Q: What does HSE06 on r²SCAN geometries give for an O atom (bonded to 2 In and 1 Ga; 3.97 Å from the defect) at interstitial H (charge +1; as a hydroxyl; nearest metals In at 2.5 Å, In at 2.7 Å, Ga at 2.7 Å, Ga at 2.9 Å and In at 3.1 Å) in am-InGaZnO4 (remark: such values missed their lab check; a learned potential made the glass)?
A: The ¹⁷O NMR quadrupolar coupling parameter C_Q is 5.55 MHz.